Calculated properties

| Compound | System | Method | Remark | Activation energy relative to the separately adsorbed reactants [eV] |
|---|---|---|---|---|
| reaction MoCp2Cl2* + Al(CH3)2* → MoCp2Cl* + Al(CH3)2Cl* on Mo(110) | - | rev-vdW-DF2 | this method missed its lab check; only an estimate, as no saddle converged | 1.09 |
| elementary step CCHOH* + O* → CCHO* + OH* on Ru(0001) | - | RPBE//rev-vdW-DF2 | the top lies below the separated reactants or products | 0.41 |
| AlF_ads + H_ads → Al_ads + HF_ads on the (111) surface of rhodium | - | r2SCAN+rVV10//rev-vdW-DF2 | the same calculation in rev-vdW-DF2 missed its lab check; only an estimate, as no saddle converged; the slab's lower magnetic state isn't used; the top lies below the separated reactants or products | 2.47 |
| reaction Ir(MeCp)(cod)* + O* → Ir(MeCp)* + cyclo[CH(O)CH2CH2CHCHCH2CH2CH]* on Ir(111) | cod: 1,5-cyclooctadiene | optB88-vdW//rev-vdW-DF2 | the same calculation in rev-vdW-DF2 missed its lab check; the path may rise further; only an estimate, as no saddle converged | 1.79 |